Computed values

PBEsol gives orthorhombic Li2 S3 Si1 (No. 36) (under an applied pressure of 8 GPa) a lowest optical phonon at the zone centre (negative if imaginary) of 69.62 cm⁻¹, a mean electronic relative permittivity of 4.908 and a long-wavelength refractive index (mean over directions) of 2.215.

r2SCAN predicts that rhombohedral Al1 In2 Lu1 S6 (No. 146) has a lowest optical phonon at the zone centre (negative if imaginary) of 73.45 cm⁻¹, a mean electronic relative permittivity of 7.035, a long-wavelength refractive index (mean over directions) of 2.652 and a birefringence (extraordinary less ordinary index) of -0.034.

r2SCAN gives CoNiRu4 (P4/mmm) a lowest optical phonon at the zone centre (negative if imaginary) of 99.20 cm⁻¹.

r2SCAN gives Fe3GaAl2 (P4/mmm) (remark: doubtful: it relaxed to a cell whose proportions differ from the given one's by over 8%) a lowest optical phonon at the zone centre (negative if imaginary) of 100.9 cm⁻¹.